1. gallium antimonide (GaSb) in F-43m, 1/6[11-2](111) slip, in the glide set, under 3% tensile strain along the plane's normal, counting the work against that constant stress: r2SCAN length of the slip vector, b 2.504 Å
2. fluorinated rutile SnO2(110), with 4.7 terminal F and 4.7 bridging F per nm², etch step *SnF + *O + HF(g) + HF(g) → *SnF-F + *O-H + HF(g) (HF splitting its H-F bond over SnF and O, with a second HF as the proton's relay), 1.29 nm² cell: HSE06-D3(BJ)//r2SCAN+rVV10 (remark: not checked against measurements; other bonds change too; sensitive to the slab's thickness; the product isn't quite the equation's) ΔE_rxn with reactants and products at infinite separation 1.11 eV, reaction energy from separated reactants to adsorbed products 0.58 eV, desorption energy of the gas-phase product 0.53 eV
3. gas-phase reaction Li(iPr-amd) + H2O → Li(OH) + HiPr-amd, iPr-amd: N,N'-diisopropylacetamidinato: CCSD(T)//PBE0-D3(BJ) (remark: not checked against measurements) ΔH_298K for the reaction 39.6 kJ mol⁻¹
4. the aqueous cleavage of the Si-Si bond of SiHF2-SiH3 (a cluster model of silicon) by HF2⁻, 3 further explicit waters, etchant at 1 mol/L, an alternative to the lowest path found, associative path: LC-ωPBE-D3(BJ)/SMD//B3LYP-D4 (remark: this method missed its lab check) ΔG‡(25 °C, largest rise from reactants or any earlier minimum) 78.5 kJ mol⁻¹
5. interstitial H in amorphous In-Ga-Zn oxide (In:Ga:Zn = 1:2:1): HSE06 (remark: a learned potential made the glass; probably too shallow; leaves out levels buried in the valence band) standard deviation over sites of the occupied Kohn-Sham level of H, charge -1 0.17 eV
6. the reaction CH3NC(CH3)(O)NCH3* → Me-amd* + O* on Ru(10-15), Me-amd: N,N'-dimethylacetamidinate: rev-vdW-DF2 C–O distance in the transition state, breaking bond 1.94 Å, magnitude of the imaginary frequency at the transition state in the rigid-slab approximation 251 1/cm, net Bader charge of the adsorbate at the transition state -1.16 e, ZPE correction to the forward barrier -0.05 eV
7. titanium (Ti) in P63/mmc, 1/3[1-100](0001) slip: RPBE on r2SCAN geometries (remark: not checked against measurements) unstable stacking fault energy γ_usf with relaxation only normal to the slip plane 393 mJ/m², generalized stacking fault energy (GSFE) at the end of the slip path, relaxed only normal to the fault plane 295 mJ/m²
8. (2×2) phase of fcc-site O on Ir(111) at 1/4 ML coverage, surface O atom (bonded to Ir, and to Si of the adsorbate; 0.9 Å above the adsorbate-free surface's top heavy atom) beside reacted SiH(NMe2)3 (rearranged), coverage 0.98 per nm²: RPBE ΔSCF on r2SCAN+rVV10 geometries (remark: its lab check passed, but had no case like this; other products may be lower) O 1s XPS peak position on a Fermi-referenced binding-energy scale calibrated with one measured line 530.23 eV
9. O substituting for N in a stack of amorphous SiO2 sandwiched between TiN(001) electrodes, with 1.7 nm⁻² of excess O, 4.2 Å inside the electrode from interface 2, at a site bonded to 6 Ti, 8.6×10¹³ per cm²: PBEsol (remark: one site in one model; only its sign was checked against measurements) electron barrier shift (positive for an increase in effective work function) -0.02 eV
10. Re substituting for Mo at the Σ9 (114)[1-10] symmetric tilt grain boundary in bcc Mo, one Re atom per 0.21 nm² of boundary, pulled along its normal at 0 K with the lateral lattice held, 36-site bicrystal 4.5 Å across at its narrowest with boundaries 14 Å apart: RPBE (remark: not checked against measurements) theoretical tensile strength change compared with the solute-free boundary 16.5 %
11. hafnium orthosilicate (HfSiO4) in I41/amd, N_O–V_O, charge 0, spin 1/2, about Cs symmetry, nucleus: Hf with 1 N at 2.11 Å and 7 O at 2.12 to 2.33 Å, 3.54 Å from the atom with the most spin: r2SCAN on HSE06 geometries (remark: this charge is never the stable one) Voronoi atomic spin population ρ 0.023 electrons
12. gas-phase ion-pair dissociation e⁻ + WCl3 → WCl2⁺ + Cl⁻ + e⁻: CCSD(T)//ωB97X-D3(BJ) (remark: not checked against measurements) 0 K thermochemical threshold energy 8.83 eV